Calculated properties

Calculations on Ga-vacancy defect near the interface of a pseudomorphically strained Al0.5Ga0.5N epilayer on GaN(0001) (6.0 Å into the Al0.5Ga0.5N from interface 2, the N face, (000-1), of GaN against Al0.5Ga0.5N, at a site bonded to 4 N, Fermi level at the VBM of GaN, against α-Ga) with HISS (remark: one site in one model; a broken-symmetry spin state; a hybrid's energy for a metal is a doubtful reference; not checked against measurements) yield an E_form(q = +1) of 6.90 eV.
Calculations on the gas-phase dissociative ionization e⁻ + PH(OMe) → PH + OCH3⁺ (rearranged) + 2 e⁻ with PBE0-D3(BJ)//ωB97X-D3(BJ) (remark: not checked against measurements) yield a reaction threshold energy from thermochemistry at 0 K of 10.57 eV.
Calculations on a P4mm KNbO3(001) ferroelectric capacitor with IrO2-terminated SrIrO3(001) top and bottom electrodes in short circuit (17 cation planes thick, ending in KO, cubic perovskite SrIrO3 strained to fit the film, abrupt single-domain model) with PBEsol on r²SCAN+rVV10 geometries (remark: the same calculation in HSE06 missed its lab check; sensitive to spin; a band edge may be pinned at the Fermi level) yield a conduction-band offset from the electrode Fermi level (P away from the interface) of 0.97 eV, an n-type Schottky barrier with polarisation pointing towards the interface of 0.12 eV, a hole barrier height for polarization directed away from the interface of 0.57 eV and an EF − EV at the interface that the polarisation points towards of 1.42 eV.
Calculations on the Fe_Ga defect in wurtzite gallium nitride in No. 186 (charge 0, spin 5/2, about C3v symmetry, nucleus: N with 3 Ga at 1.94 to 1.95 Å and 1 Fe at 1.96 Å, 1.96 Å from the atom with the most spin, mean of 3 alike) with HSE06 hybrid DFT yield a ¹⁴N Fermi contact hyperfine constant of 4.76 MHz, a nitrogen-14 anisotropic hyperfine parameter (A∥ − a)/2 of 1.00 MHz, a ¹⁴N nuclear quadrupole coupling constant of -0.79 MHz, a quadrupole asymmetry parameter of 0.05, a Voronoi spin population of the atom of 0.164 electrons and an atomic s spin population ρs (PAW sphere) of 0.009 electrons.
With HSE06 hybrid DFT, we obtain for the H_i defect in zinc-blende SiGe (an ordered alloy, charge 0, spin 1/2, about C3v symmetry, nucleus: Si with 1 H at 1.58 Å and 4 Ge at 2.39 to 2.75 Å, 2.75 Å from the atom with the most spin) (remark: this charge is never the stable one; probably depends on the cell's size; sensitive to the k-mesh; rough, as it's sensitive to the k-mesh; the isotropic part lacks core polarization) an isotropic hyperfine interaction with the ²⁹Si nucleus of -0.39 MHz and an anisotropic ²⁹Si hyperfine constant b (A∥ = a + 2b) of 1.81 MHz.
With harmonic transition-state theory on rev-vdW-DF2, we obtain for the reaction MoH(NH2)Cp2* → Mo(NH2)Cp2* + H* on Mo/N-terminated β-Mo2N(001) (remark: this method missed its lab check on barriers) a base-10 logarithm of the forward reaction rate constant in s⁻¹ at 200 °C of 8.5, a base-10 logarithm of the forward reaction rate constant in s⁻¹ at 300 °C of 9.3, a base-10 logarithm of the forward reaction rate constant in s⁻¹ at 400 °C of 9.9 and a log10 of the backward rate constant in site⁻¹ s⁻¹ at 300 °C and unit coverages of 9.7.
Calculations on the reaction [I]* + Hf(NMe2)4 → NMe2* + [I]Hf(NMe2)3 (Hf(NMe2)4 = tetrakis(dimethylamido)hafnium) at a full inhibitor layer of iodoethane (bound by EtI → C2H4* + I* + ½ H2; 2.7 per nm²), less one molecule per cell, on clean W(110) surface (1.48 nm² cell, gas at 10 Pa) with transition-state theory on r²SCAN+rVV10 (remark: not checked against measurements; from a constrained structure, not a true saddle; the reference layer relaxed to a lower form; with estimated vibrations) yield a log10(r_net / s⁻¹) per site at 150 °C, competing reactions neglected of -3.6, a log10(r_net / s⁻¹) per site at 250 °C, competing reactions neglected of -4.2 and a log10(r_net / s⁻¹) per site at 350 °C, competing reactions neglected of -4.6.
With r²SCAN + dilute-defect thermodynamics, we obtain for off-center Si on the Nb site in hexagonal niobium disilicide in No. 180 (remark: not checked against measurements) a low-temperature effective formation energy at exact stoichiometry of 3.32 eV.
With HSE06 hybrid DFT, we obtain for monoclinic P21/c HfO2 with uncompensated V_O on 1.56% of the O sites (stress-free, Hf32O63 cell) (remark: not checked against measurements) a mean static k value at fixed strain of 16.9, a direction-averaged optical permittivity of 4.40, a smallest principal component of the clamped static dielectric tensor of 14.2, an intermediate principal component of the static permittivity tensor (clamped) of 17.4 and a maximum principal value of the clamped static dielectric tensor (constant strain) of 19.2.
Calculations on solid Rh(C5H6ClO2)3 (C5H6ClO2 has SMILES CC(=O)C(Cl)=C(C)[O-]) (molecular crystal, space group C2/c, 2 formula units per primitive cell, hypothetical packing copied from the Fe analogue) with PBE0-D4//rev-vdW-DF2 (remark: the same calculation in rev-vdW-DF2 missed its lab check on differences between like compounds) yield a sublimation energy excluding zero-point and thermal contributions of 130.3 kJ/mol, an enthalpy of sublimation at 298 K, estimated as the static sublimation energy minus 2RT of 125.4 kJ/mol and a D4 dispersion contribution to the static sublimation energy of 160.6 kJ/mol.
Calculations on the reaction Ru(dmbd)(CO)3 → Ru(dmbd)(CO)2* + CO* (Ru(dmbd)(CO)3 = tricarbonyl(2,3-dimethylbutadiene)ruthenium) at a full inhibitor layer of 3-hexyne (bound by hexyne → C6H9* + ½ H2; 2.7 per nm²) on clean Cu(111) surface (1.48 nm² cell) with r²SCAN+rVV10 yield a Bader partial charge on the reacting Cu atom in the transition-state structure of 0.17 e, a Bader partial charge on the reacting Ru atom in the transition-state structure of 0.80 e and a Bader partial charge on the reacting C atom in the transition-state structure of 1.14 e.
With harmonic transition-state theory on optB88-vdW//rev-vdW-DF2, we obtain for hydrogen transfer from adsorbed CH3C to the Si-terminated TiSi(210) surface (b < c < a setting) to form adsorbed CH2C (remark: the same calculation in rev-vdW-DF2 missed its lab check on barriers) a base-10 logarithm of the forward reaction rate constant in s⁻¹ at 200 °C of 7.5, a base-10 logarithm of the forward reaction rate constant in s⁻¹ at 300 °C of 8.5, a base-10 logarithm of the forward reaction rate constant in s⁻¹ at 400 °C of 9.2 and a log10 of the backward rate constant in site⁻¹ s⁻¹ at 300 °C and unit coverages of 10.3.
Calculations on the F_O defect in a-In-Ga-Zn-O with a cation ratio of In:Ga:Zn = 1:4:1 (at an O site originally bonded to Ga at 1.88 Å, Ga at 1.89 Å, Ga at 2.00 Å, Fermi level at the conduction band minimum, against ½F2 and ½O2) with HISS (remark: a learned potential made the glass; not checked against measurements; one site in one model; may include the glass's own relaxation; the ion has left its site, so it's more like an interstitial near a neutral vacancy; includes a lasting rearrangement of the glass) yield an E_form, charge state -1 of 0.24 eV.
With rev-vdW-DF2, we obtain for bulk solid Ru(C5H5)(CO)2Cl (molecular crystal, space group P21/c, 4 formula units per primitive cell) a mean r(Ru–Cl) of 2.422 Å, a mean r(Ru–C) of 2.144 Å, a shortest non-bonded Cl...H distance between molecules of 2.59 Å, a shortest non-bonded O...H distance between molecules of 2.40 Å, a shortest non-bonded O...C distance between molecules of 3.12 Å and a shortest non-bonded Ru...C distance between molecules of 4.38 Å.
With r²SCAN + a Boltzmann size-effect model, we obtain for cubic MgCu2 in No. 227 (averaged over orientations, single crystal with fully diffuse surfaces) (remark: not checked against measurements; its bulk resistivity comes from a calculation that missed its lab check) an electrical resistivity at T = 295 K for a square cross-section interconnect line with 5 nm width of 20.5 μΩ cm, an electrical resistivity at T = 295 K for a square cross-section interconnect line with 10 nm width of 12.5 μΩ cm, an electrical resistivity at T = 295 K for a square cross-section interconnect line with 20 nm width of 8.45 μΩ cm and an electrical resistivity at T = 295 K for a square cross-section interconnect line with 50 nm width of 5.97 μΩ cm.
With r²SCAN+rVV10, we obtain for adsorbed CH4 on Si(110):H with every surface Si site bearing one H (coverage 0.80 per nm², intact) a net QTAIM charge of the adsorbate of -0.01 e and a VL shift upon adsorption of -0.02 eV.